LiNbPt2 in P4/mmm by DFT-HSE06 => density of states within about 0.2 eV of the Fermi level 0.408 states/eV per atom
SrPd2ZnAl in I-4m2 by DFT-r2SCAN => bulk modulus 78 GPa
Y4RhTe3 in Cmmm by DFT-PBEsol => volume 27.3 Å³ per atom
Fe3N2 in I4/mmm, ferromagnetic (100) planes stacked antiferromagnetically by DFT-r2SCAN => volume 9.9 Å³ per atom
Ni3Au2CuSn2 in Pm by DFT-HSE06 (remark: doubtful: it includes the strain energy of another functional's geometry) => formation energy -0.04 eV per atom
Os4Al in I4/m by PET-OMat-S (machine-learned potential) (remark: without LO-TO splitting) => highest zone-center phonon frequency 285 cm⁻¹
Ag2AuSn4 in C2/m by PET-OMat-S (machine-learned potential) => volume 25.0 Å³ per atom
sulphuryl chloride in Fdd2, pressurized to 1 GPa by rev-vdW-DF2 (remark: doubtful: it relaxed to a cell whose proportions differ from the given one's by over 8%) => mean electron effective mass 1.08 electron masses